{"compound": "a-In–Ga–Zn–O with cation ratio In:Ga:Zn = 1:4:1", "system": "Ga atom (neighbours O at 1.82, 1.86, 1.89 and 1.94 Å; nearest metal In at 3.01 Å; 1.73 Å from the defect) at an O vacancy (charge +2; the missing O was bonded to 3 Ga; nearest metals Ga at 1.7 Å, Ga at 2.3 Å, Ga at 2.3 Å, Ga at 3.4 Å and Ga at 3.6 Å)", "method": "LAK on r²SCAN geometries", "remark": "such values missed their lab check; a learned potential made the glass", "⁷¹Ga quadrupole coupling constant (C_Q) [MHz]": 24.4, "electric-field-gradient (EFG) asymmetry η": 0.70}